Simulation summary

compound & functional & remark & result \\
\hline
Pnma GeSe(100) on Fd-3m Si(100), fit 3 & r2SCAN+rVV10 & - & work of separation (WoS) 1.01 J/m^2; minimum atom–atom distance between film and substrate 2.34 Å; potential step due to the interface dipole -0.390 eV \\
cubic titanium nitride (100)/cubic potassium chloride (100) & r2SCAN+rVV10 & this method failed a lab check: work of separation & work of separation (WoS) 0.335 J/m^2 \\
rhombohedral Ba$_{2}$NF(10-14)/cubic xenon(100) & r2SCAN+rVV10 & - & work of separation (WoS) 0.145 J/m^2; minimum atom–atom distance between film and substrate 3.67 Å; potential step due to the interface dipole 0.0303 eV \\
β-Ta$_{2}$N(10-10)/orthorhombic cadmium diphosphide (010) & r2SCAN+rVV10 & this method failed a lab check: work of separation & work of separation (WoS) 2.81 J/m^2 \\
trigonal magnesium iodide (0001)/rhombohedral alumina(0001) & r2SCAN+rVV10 & - & work of separation (WoS) 0.329 J/m^2; minimum atom–atom distance between film and substrate 2.90 Å; potential step due to the interface dipole -0.356 eV \\
Pmmn CrSBr(001) on Fm-3m CaO(100) & r2SCAN+rVV10 & - & work of separation (WoS) 0.310 J/m^2; minimum atom–atom distance between film and substrate 3.21 Å; potential step due to the interface dipole 0.749 eV \\
Im-3m W(110) on Pnma GeS(100), fit 2 & r2SCAN+rVV10 & this method failed a lab check: work of separation & work of separation (WoS) 1.96 J/m^2 \\
Pnma SrRuO3(100) on Fm-3m Au(110) & r2SCAN+rVV10 & - & work of separation (WoS) 1.34 J/m^2; minimum atom–atom distance between film and substrate 2.10 Å; contact potential across the interface -0.226 eV \\